According to DFT-HSE06, a substitutional O impurity at the N site (ON) in ordered In0.75Ga0.25N (Cm) (Wyckoff site 2a, x = 0.43, y = 0, z = 0.1) (remark: further charges may be stable) has an E(+/0) - E_VBM of 1.02 eV and an E_CBM - E(+/0) of 0.00 eV.
At the r2SCAN with HSE06 band edges level, a substitutional S impurity at the O site (SO) in B-type Dy2O3 (Wyckoff site 2a, x = 0, y = 0, z = 0) (remark: further charges may be stable; 4f levels left out) shows an E(0/2-) - E_VBM of 5.38 eV and an E_CBM - E(0/2-) of 0.18 eV.
At the r2SCAN+rVV10 with HSE06 band edges level, a substitutional Li impurity at the Hg site (LiHg) in Hg2GeO4 (Fddd) shows an E(0/-) - E_VBM of 0.85 eV and an E_CBM - E(0/-) of 1.43 eV.
According to r2SCAN with HSE06 band edges, a substitutional Sb impurity at the Ge site (SbGe) in SrCu2GeS4 (P3221) has an E(+/0) - E_VBM of 1.17 eV, an E_CBM - E(+/0) of 1.22 eV, an E(0/-) - E_VBM of 1.37 eV and an E_CBM - E(0/-) of 1.02 eV.
According to DFT-HSE06, a substitutional Li impurity at the Zn site (LiZn) in ZnSnSbAs (Cc) has an E(0/-) - E_VBM of 0.01 eV and an E_CBM - E(0/-) of 0.50 eV.
According to DFT-HSE06, the F self-interstitial (F_i) in β-BaAlF5 has an E(+/0) - E_VBM of 0.75 eV, an E_CBM - E(+/0) of 8.92 eV, an E(0/-) - E_VBM of 2.70 eV and an E_CBM - E(0/-) of 6.97 eV.
At the DD-RSH-CAM level, a vacancy on the Se sublattice (VSe) in ordered ZnSe0.8S0.2 (R3m) (Wyckoff site 3a, x = 0, y = 0, z = 0.95) shows an E(2+/0) - E_VBM of 1.52 eV, an E_CBM - E(2+/0) of 1.55 eV, an E(0/-) - E_VBM of 2.88 eV, an E_CBM - E(0/-) of 0.19 eV, an E(-/2-) - E_VBM of 2.97 eV and an E_CBM - E(-/2-) of 0.11 eV.
According to r2SCAN with HSE06 band edges, a vacancy on the Se sublattice (VSe) in Dy3CuGeSe7 (P63) (multiplicity 6, Wyckoff letter c, fractional position 0.09, 0.57, 0.75) (remark: further charges may be stable; 4f levels left out) has an E(2+/0) - E_VBM of 0.54 eV and an E_CBM - E(2+/0) of 1.50 eV.
At the DFT-HSE06 level, interstitial Au (Au_i) in B1 MgO (remark: further charges may be stable) shows an E(3+/2+) - E_VBM of 0.86 eV, an E_CBM - E(3+/2+) of 5.69 eV, an E(2+/+) - E_VBM of 0.90 eV, an E_CBM - E(2+/+) of 5.64 eV, an E(+/0) - E_VBM of 5.20 eV and an E_CBM - E(+/0) of 1.34 eV.
At the DFT-HSE06 level, Be on B's site in Sr2Ca(BO3)2 (R-3m) (remark: further charges may be stable; The perfect crystal gains by a distortion that a defect or a carrier set off in another calculation, so it is probably unstable at 0 K, and these numbers are for the undistorted form) shows an E(+/0) - E_VBM of 0.47 eV, an E_CBM - E(+/0) of 4.75 eV, an E(0/-) - E_VBM of 0.69 eV and an E_CBM - E(0/-) of 4.53 eV.
According to DFT-HSE06, a substitutional Te impurity at the Sb site (TeSb) in half-Heusler ScNiSb (F-43m) has an E(+/0) - E_VBM of 0.37 eV and an E_CBM - E(+/0) of 0.03 eV.
At the DFT-HSE06 level, a substitutional Ga impurity at the Be site (GaBe) in Be2C (Fm-3m) shows an E(+/0) - E_VBM of 1.89 eV and an E_CBM - E(+/0) of 0.02 eV.
According to r2SCAN with HSE06 band edges, a substitutional Sc impurity at the Mg site (ScMg) in K2MgH4 (I4/mmm) has an E(+/0) - E_VBM of 2.89 eV, an E_CBM - E(+/0) of 1.62 eV, an E(0/-) - E_VBM of 4.33 eV and an E_CBM - E(0/-) of 0.19 eV.
According to DFT-HSE06, a substitutional Cl impurity at the Se site (ClSe) in AsSe2 (C2) (multiplicity 4, Wyckoff letter c, fractional position 0.17, 0.79, 0.85) has an E(+/0) - E_VBM of 1.13 eV, an E_CBM - E(+/0) of 0.64 eV, an E(0/-) - E_VBM of 1.54 eV and an E_CBM - E(0/-) of 0.22 eV.
At the DFT-HSE06 level, a substitutional W impurity at the Nb site (WNb) in monoclinic LaNbO4 shows an E(+/0) - E_VBM of 4.06 eV and an E_CBM - E(+/0) of 1.31 eV.
At the r2SCAN+rVV10 with HSE06 band edges level, a vacancy on the Te sublattice (VTe) in MgInAlTe4 (I-4) shows an E(2+/0) - E_VBM of 0.58 eV and an E_CBM - E(2+/0) of 1.61 eV.
According to DD-RSH-CAM, a vacancy on the Se sublattice (VSe) in AgIn2PSe2 (I-4m2) has an E(2+/0) - E_VBM of 0.43 eV and an E_CBM - E(2+/0) of 0.68 eV.
According to r2SCAN with HSE06 band edges, a substitutional Ho impurity at the Zn site (Ho_Zn) in brannerite-type ZnV2O6 (C2/m) (remark: further charges may be stable; 4f levels left out) has an E(+/0) - E_VBM of 2.82 eV and an E_CBM - E(+/0) of 0.99 eV.
According to r2SCAN+rVV10 with HSE06 band edges, a substitutional Al impurity at the Mg site (AlMg) in Mg2HgZnSe4 (I-42m) has an E(+/0) - E_VBM of 2.11 eV and an E_CBM - E(+/0) of 0.02 eV.
At the r2SCAN+rVV10 with HSE06 band edges level, the Bi self-interstitial (Bi_i) in BiI3 (P-31m) (remark: further charges may be stable) shows an E(3+/+) - E_VBM of 1.71 eV, an E_CBM - E(3+/+) of 1.18 eV, an E(+/-) - E_VBM of 1.75 eV and an E_CBM - E(+/-) of 1.13 eV.
According to DFT-HSE06, interstitial H (H_i) in argyrodite Ag7PS6 has an E(+/-) - E_VBM of 1.55 eV and an E_CBM - E(+/-) of 0.42 eV.
According to DD-RSH-CAM, O vacancy in Ba3Sc4O9 (R-3m) (site 18h at 0.16 0.84 0.78) (remark: further charges may be stable) has an E(2+/+) - E_VBM of 4.08 eV, an E_CBM - E(2+/+) of 2.03 eV, an E(+/0) - E_VBM of 4.68 eV and an E_CBM - E(+/0) of 1.42 eV.
At the r2SCAN+rVV10 with HSE06 band edges level, S on Br's site in Rb2(OH)Br (P21/m) shows an E(+/0) - E_VBM of 0.81 eV, an E_CBM - E(+/0) of 4.24 eV, an E(0/-) - E_VBM of 2.39 eV and an E_CBM - E(0/-) of 2.66 eV.
According to r2SCAN with HSE06 band edges, a substitutional Er impurity at the Lu site (ErLu) in Lu5GaS9 (P-1) (2i site at (0.25, 0.49, 0.01)) (remark: 4f levels left out) has an E(+/0) - E_VBM of 0.10 eV and an E_CBM - E(+/0) of 2.66 eV.